{"compound": "dissociation of MoCl5(NCO)⁻ into MoCl4(NCO) and Cl⁻ in the gas phase", "method": "ωB97M-V//ωB97X-D3(BJ)", "remark": "not checked against measurements; far from the other functionals", "dissociation energy at 0 K [eV]": 2.53}
{"compound": "gas-phase dissociation GeH3(NEtMe)⁺ → GeH3⁺ + NEtMe", "method": "ωB97M-V//ωB97X-D3(BJ)", "remark": "not checked against measurements", "dissociation energy at 0 K [eV]": 3.23}
{"compound": "gas-phase reaction GaCl2(OH)⁻ → GaCl2⁻ + OH", "method": "ωB97M-V//ωB97X-D3(BJ)", "remark": "not checked against measurements", "dissociation energy at 0 K [eV]": 2.59}
{"compound": "dissociation of Rh(OAc)3⁺ into Rh(OAc)2⁺ and OAc in the gas phase", "method": "ωB97M-V//ωB97X-D3(BJ)", "remark": "not checked against measurements; far from the other functionals; a ground state's spin is unsure", "dissociation energy at 0 K [eV]": 2.72}
{"compound": "the gas-phase dissociation InH2(NHtBu)⁺ → InH(NHtBu) + H⁺", "method": "ωB97M-V//ωB97X-D3(BJ)", "remark": "not checked against measurements", "dissociation energy at 0 K [eV]": 8.89}
{"compound": "dissociation of rearranged Nb(SiH3)F4⁺ into Nb(SiH3)F3⁺ and F in the gas phase", "method": "ωB97M-V//ωB97X-D3(BJ)", "remark": "not checked against measurements; a ground state's spin is unsure", "dissociation energy at 0 K [eV]": 5.30}
{"compound": "the gas-phase dissociation RhF(CO)2⁺ → Rh(CO)2 + F⁺", "method": "ωB97M-V//ωB97X-D3(BJ)", "remark": "not checked against measurements", "dissociation energy at 0 K [eV]": 12.56}
{"compound": "gas-phase dissociation Ru(CO)3(thf)⁺ → Ru(CO)2(thf) + CO⁺", "system": "thf: tetrahydrofuran", "method": "ωB97M-V//ωB97X-D3(BJ)", "remark": "not checked against measurements", "dissociation energy at 0 K [eV]": 9.36}
{"compound": "reaction B(OH2)⁺(g) → B⁺(g) + H2O(g)", "method": "ωB97M-V//ωB97X-D3(BJ)", "remark": "not checked against measurements", "dissociation energy at 0 K [eV]": 2.37}
{"compound": "gas-phase dissociation HfCp2Cl⁻ → HfCpCl⁻ + Cp", "method": "ωB97M-V//ωB97X-D3(BJ)", "remark": "not checked against measurements", "dissociation energy at 0 K [eV]": 4.29}
{"compound": "gas-phase dissociation InH3(SMe2)⁻ (in loosely held pieces) → InH2(SMe2) + H⁻", "method": "ωB97M-V//ωB97X-D3(BJ)", "remark": "not checked against measurements", "dissociation energy at 0 K [eV]": 2.66}
{"compound": "gas-phase dissociation ZnMe(NHtBu)⁺ → Zn(NHtBu)⁺ + CH3", "method": "ωB97M-V//ωB97X-D3(BJ)", "remark": "not checked against measurements", "dissociation energy at 0 K [eV]": 3.03}
{"compound": "gas-phase dissociation MoCpBr2⁻ → MoCpBr⁻ + Br", "method": "ωB97M-V//ωB97X-D3(BJ)", "remark": "not checked against measurements", "dissociation energy at 0 K [eV]": 4.19}
{"compound": "gas-phase dissociation GaMe(NHtBu)⁺ → Ga(NHtBu) + CH3⁺", "method": "ωB97M-V//ωB97X-D3(BJ)", "remark": "not checked against measurements", "dissociation energy at 0 K [eV]": 5.00}
{"compound": "gas-phase dissociation HfMeCl2⁺ → HfCl2 + CH3⁺", "method": "ωB97M-V//ωB97X-D3(BJ)", "remark": "not checked against measurements", "dissociation energy at 0 K [eV]": 5.51}
{"compound": "gas-phase dissociation W(tBu)Cl5⁻ → W(tBu)Cl4 + Cl⁻", "method": "ωB97M-V//ωB97X-D3(BJ)", "remark": "not checked against measurements; far from the other functionals", "dissociation energy at 0 K [eV]": 2.06}